DFT results

## Lu2SrS2H4 (space group I4/mmm), [100] axis strained by +1%, remaining dimensions unchanged
HSE06 hybrid DFT results
mean distance to the nearest neighbour: 2.451 Å
shortest distance from Sr to its first shell of neighbours: 2.407 Å
longest distance from Sr to its first shell of neighbours: 2.420 Å

## Mg3GeS4 (space group I-42m), on the lattice of Mg3GeSe4
r2SCAN meta-GGA results
mean distance to the nearest neighbour: 2.594 Å
mean distance from the S site to its 4 nearest neighbours: 2.619 Å

## HfAg2I6 (space group R-3), fixed Na2HfI6 cell
r²SCAN+D3(BJ) results
mean distance to the nearest neighbour: 2.916 Å
mean distance from the Ag site to its 6 nearest neighbours: 3.101 Å

## Te2P2Se (space group R-3m), fixed Te2As2Se cell
HSE06+D3 results
mean distance to the nearest neighbour: 2.723 Å
mean distance from the P site to its 6 nearest neighbours: 2.730 Å

## AlSCl (space group P3m1), +1.5% uniaxial strain along [1-100], other dimensions held
HSE06+D3 results
mean distance to the nearest neighbour: 2.152 Å

## As2Se3 (space group R-3m), (0001)-plane biaxial strain: +3.6%, cell clamped out of plane
HSE06+D3 results
mean distance to the nearest neighbour: 2.673 Å
shortest distance from Se to its first shell of neighbours: 2.638 Å
longest distance from Se to its first shell of neighbours: 2.816 Å

## InCu2Sb2 (space group P-3m1), fixed Zn2InSb2 cell
r2SCAN meta-GGA results
mean distance to the nearest neighbour: 2.686 Å
mean distance from the Cu site to its 7 nearest neighbours: 2.792 Å

## BaAgSn3 (space group I4mm), on the lattice of BaCuSn3
r2SCAN meta-GGA results
mean distance to the nearest neighbour: 2.903 Å
mean distance from the Ag site to its 5 nearest neighbours: 2.739 Å

## Zn2SnCdTe4 (space group I-4), [001] axis strained by +1.5%, remaining dimensions unchanged
HSE06 hybrid DFT results
mean distance to the nearest neighbour: 2.763 Å
shortest distance from Sn to its first shell of neighbours: 3.094 Å
longest distance from Sn to its first shell of neighbours: 3.094 Å

## VSi (space group Pnma), on the lattice of TiSi
r2SCAN meta-GGA results
mean distance to the nearest neighbour: 2.491 Å
mean distance from the V site to its 7 nearest neighbours: 2.612 Å

## BiAlNb6 (space group Pm-3), fixed Nb6InBi cell
DFT (PBEsol) results
mean distance to the nearest neighbour: 2.643 Å
mean distance from the Al site to its 12 nearest neighbours: 2.933 Å

## Sr4SSe3 (space group Pmmm), on the lattice of Ba4SSe3
r2SCAN meta-GGA results
mean distance to the nearest neighbour: 3.271 Å
mean distance from the Sr site to its 6 nearest neighbours: 3.297 Å